Sn3Bi2 in #164 / PBE / volumetric mass density 7.567 g cm⁻³ / mean nearest-neighbour (NN) spacing 3.219 angstrom / a-axis length 5.299 angstrom / lattice parameter c 6.986 angstrom / mean first-shell distance at the Sn site 3.271 angstrom
Na2CaH2Cl2 in #123 / r²SCAN+D3(BJ) / volumetric mass density 1.655 g cm⁻³ / mean nearest-neighbour (NN) spacing 2.515 angstrom / a-axis length 4.143 angstrom / lattice parameter c 9.292 angstrom / mean bond length between the Na site and its 8 nearest neighbours 3.000 angstrom